shorted metal-ferroelectric-metal structure of Pca2_1 Hf0.5Zr0.5O2(001) with N-terminated TiN(111) as top and bottom electrodes, film: 8 cation layers of ordered alloy, electrodes: rock-salt TiN strained to film, model: abrupt and single-domain, P reference: cubic fluorite, top interface: 1/2 O added per outermost cation, P direction: toward top
functional: r²SCAN+rVV10
remark: not checked against measurements; an electrode reconstructed; an electrode reconstructed in the reference capacitor
shift in the top-electrode electron injection barrier, referenced to the stoichiometric interface: -1.58 eV

ferroelectric Pca2_1 ZrO2(111) film sandwiched between Ru(0001) electrodes under short-circuit conditions, 6 cation planes thick, hcp Ru strained to fit the film, abrupt single-domain model, polarization counted from cubic fluorite, with 1 O added for each outermost cation at its top interface, polarized toward the top interface
functional: TASK on r²SCAN+rVV10 geometries
remark: not checked against measurements
shift in the top-electrode electron injection barrier, referenced to the stoichiometric interface: 0.39 eV

a shorted capacitor of polar (Pca21) HfO2 (001) between Ti-ended TiN(111) electrodes, 8 cation planes thick, rock-salt TiN strained to fit the film, abrupt single-domain model, polarization counted from cubic fluorite, with 1/2 O added for each outermost cation at its top interface, polarized toward the top interface
functional: r²SCAN+rVV10
remark: not checked against measurements
shift in the top-electrode electron injection barrier, referenced to the stoichiometric interface: -0.39 eV

a shorted capacitor of polar (Pca21) Hf0.5Zr0.5O2 (111) between Ru(0001) electrodes, 6 cation planes thick, ordered alloy, hcp Ru strained to fit the film, abrupt single-domain model, polarization counted from cubic fluorite, with Zn in place of all the outermost cations and 1 O removed for each outermost cation at its top interface, polarized toward the top interface
functional: RPBE on r²SCAN+rVV10 geometries
remark: not checked against measurements
shift in the top-electrode electron injection barrier, referenced to the stoichiometric interface: 0.57 eV

shorted metal-ferroelectric-metal structure of Pca2_1 ZrO2(001) with Ti-terminated TiN(111) as top and bottom electrodes, 8 cation planes thick, rock-salt TiN strained to fit the film, abrupt single-domain model, polarization counted from cubic fluorite, with 1/2 F added for each outermost cation at its top interface, polarized toward the top interface
functional: PBEsol on r²SCAN+rVV10 geometries
remark: not checked against measurements; a band edge is near the Fermi level in r2SCAN+rVV10, so carriers may spill into the film in the reference capacitor; electrons in the film probably pin an interface's barrier in the reference capacitor
shift in the top-electrode electron injection barrier, referenced to the stoichiometric interface: 0.45 eV

short-circuited Rh/o-Hf0.5Zr0.5O2/Rh heterostructure (polar Pca2_1 phase, all layers (111)-oriented), 6 cation planes thick, ordered alloy, fcc Rh strained to fit the film, abrupt single-domain model, polarization counted from cubic fluorite, with 1/2 F added for each outermost cation at its top interface, polarized away from the top interface
functional: PBEsol on r²SCAN+rVV10 geometries
remark: not checked against measurements
shift in the top-electrode electron injection barrier, referenced to the stoichiometric interface: 0.05 eV

shorted metal-ferroelectric-metal structure of Pca2_1 Hf0.5Zr0.5O2(001) with O-terminated IrO2(100) as top and bottom electrodes, 8 cation planes thick, ordered alloy, rutile IrO2 strained to fit the film, abrupt single-domain model, polarization counted from cubic fluorite, with 1/2 N added for each outermost cation at its top interface, polarized away from the top interface
functional: LDA on r²SCAN+rVV10 geometries
remark: not checked against measurements; an electrode reconstructed; the reference film became distorted at an interface
shift in the top-electrode electron injection barrier, referenced to the stoichiometric interface: -0.57 eV

shorted metal-ferroelectric-metal structure of Pca2_1 Hf0.5Zr0.5O2(001) with O-terminated RuO2(100) as top and bottom electrodes, 8 cation planes thick, ordered alloy, rutile RuO2 strained to fit the film, abrupt single-domain model, polarization counted from cubic fluorite, with 1/2 H added for each outermost cation at its top interface, polarized toward the top interface
functional: LDA on r²SCAN+rVV10 geometries
remark: not checked against measurements; an electrode reconstructed; sensitive to spin; sensitive to spin in the reference capacitor; the reference film became distorted at an interface
shift in the top-electrode electron injection barrier, referenced to the stoichiometric interface: 0.12 eV

Pt(111)/wz-Al0.67Sc0.33N(0001)/Pt(111) heterostructure under short-circuit conditions, t = 8 cation planes, chain-ordered alloy with zigzag chains of the less abundant cation, fcc Pt lattice-matched to the film by strain, abrupt single-domain model, top interface with a complete Ga layer in place of the film's outermost cations, P away from the top interface
functional: LDA on r²SCAN+rVV10 geometries
remark: not checked against measurements
shift in the top-electrode electron injection barrier, referenced to the stoichiometric interface: -0.22 eV

tetragonal P4mm BaTiO3(001) ferroelectric capacitor with Pt(001) electrodes under short-circuit boundary conditions, thickness 17 cation planes, BaO ends, fcc Pt electrodes strained to the ferroelectric, ideal sharp monodomain model, complete Sr replacement of the top interface's outermost cations, P pointing away from the top interface
functional: LDA on r²SCAN+rVV10 geometries
remark: not checked against measurements
shift in the top-electrode electron injection barrier, referenced to the stoichiometric interface: 0.27 eV

short-circuited TiN(111)/wz-Al0.67Sc0.33N(0001)/TiN(111) heterostructure with each electrode terminated by its Ti plane, 8 cation planes thick, ordered alloy with zigzag chains of the rarer cation, rock-salt TiN strained to fit the film, single domain, with 1/3 F added for each outermost cation at its top interface, polarized away from the top interface
functional: TASK on r²SCAN+rVV10 geometries
remark: not checked against measurements; the electrode is strained by up to 5.6%; an interface reacted; a band edge is near the Fermi level in r2SCAN+rVV10, so carriers may spill into the film
shift in the top-electrode electron injection barrier, referenced to the stoichiometric interface: -0.39 eV

ferroelectric Pca2_1 Hf0.5Zr0.5O2(001) film sandwiched between Mo(110) electrodes under short-circuit conditions, 8 cation planes thick, ordered alloy, bcc Mo strained to fit the film, abrupt single-domain model, polarization counted from cubic fluorite, with 1/2 O added and 1/2 H added for each outermost cation at its top interface, polarized toward the top interface
functional: r²SCAN+rVV10
remark: not checked against measurements
shift in the top-electrode electron injection barrier, referenced to the stoichiometric interface: 0.03 eV

a shorted capacitor of polar (Pca21) ZrO2 (001) between W(110) electrodes, 8 cation planes thick, bcc W strained to fit the film, abrupt single-domain model, polarization counted from cubic fluorite, with 1 O removed for each outermost cation at its top interface, polarized toward the top interface
functional: r²SCAN+rVV10
remark: not checked against measurements
shift in the top-electrode electron injection barrier, referenced to the stoichiometric interface: -1.44 eV

shorted metal-ferroelectric-metal structure of Pca2_1 Hf0.5Zr0.5O2(001) with Ta-terminated TaN(111) as top and bottom electrodes, 8 cation planes thick, ordered alloy, rock-salt TaN strained to fit the film, abrupt single-domain model, polarization counted from cubic fluorite, with 1/2 O added and 1/2 H added for each outermost cation at its top interface, polarized away from the top interface
functional: RPBE on r²SCAN+rVV10 geometries
remark: not checked against measurements; an electrode reconstructed; a band edge may be pinned at the Fermi level; an electrode reconstructed in the reference capacitor
shift in the top-electrode electron injection barrier, referenced to the stoichiometric interface: -0.66 eV

a shorted capacitor of polar (Pca21) ZrO2 (001) between Mo(110) electrodes, 8 cation planes thick, bcc Mo strained to fit the film, abrupt single-domain model, polarization counted from cubic fluorite, with 1/2 F added for each outermost cation at its top interface, polarized toward the top interface
functional: RPBE on r²SCAN+rVV10 geometries
remark: not checked against measurements
shift in the top-electrode electron injection barrier, referenced to the stoichiometric interface: 0.15 eV

short-circuited Ir/o-Hf0.5Zr0.5O2/Ir heterostructure (polar Pca2_1 phase, all layers (111)-oriented), 6 cation planes thick, ordered alloy, fcc Ir strained to fit the film, abrupt single-domain model, polarization counted from cubic fluorite, with 1/2 O removed and 1/2 F added for each outermost cation at its top interface, polarized away from the top interface
functional: LDA on r²SCAN+rVV10 geometries
remark: not checked against measurements
shift in the top-electrode electron injection barrier, referenced to the stoichiometric interface: -0.30 eV

a shorted capacitor of wurtzite AlN (0001) between Pt(111) electrodes, 8 cation planes thick, fcc Pt strained to fit the film, abrupt single-domain model, with 1 N removed and 1 O added for each outermost cation at its top interface, polarized toward the top interface
functional: PBEsol on r²SCAN+rVV10 geometries
remark: not checked against measurements; an electrode reconstructed; an electrode reconstructed in the reference capacitor
shift in the top-electrode electron injection barrier, referenced to the stoichiometric interface: -2.45 eV